First-principles data

According to HSE06 on r²SCAN geometries, an O atom (bonded to 1 In and 2 Ga; 2.89 Å from the defect) at interstitial H (charge -1; as a hydroxyl; nearest metals Ga at 2.5 Å, Ga at 2.7 Å, In at 2.8 Å, Ga at 3.2 Å and Zn at 3.2 Å) in amorphous InGaZnO4 (remark: such values missed their lab check; a learned potential made the glass; it may ionize in a larger cell; metals trap two of the electrons, and in HSE06 such forms are almost never as stable as charge +1; includes a lasting rearrangement of the glass) has a nuclear quadrupole coupling constant C_Q of ¹⁷O of 6.26 MHz.

According to HSE06 on r²SCAN geometries, an O atom (bonded to 2 Ga and 1 Zn; 2.69 Å from the defect) at an O vacancy (charge 0; the missing O was bonded to 1 In, 1 Ga and 1 Zn; nearest metals Zn at 1.7 Å, In at 2.0 Å, Ga at 2.6 Å, Zn at 3.2 Å and Ga at 3.6 Å) in amorphous In-Ga-Zn oxide (In:Ga:Zn = 1:3:2) (remark: such values missed their lab check; a learned potential made the glass; the sign means little, as η is near 1) has a nuclear quadrupole coupling constant C_Q of ¹⁷O of -6.12 MHz.

According to r²SCAN with semicore states, an O atom (bonded to 1 In and 2 Ga at 1.88 to 2.13 Å) in amorphous InGaZnO_x (In/Ga/Zn molar ratio 4/1/1) (melt-quench model no. 2, without defects) (remark: such values missed their lab check; a learned potential made the glass) has a nuclear quadrupole coupling constant C_Q of ¹⁷O of 5.87 MHz.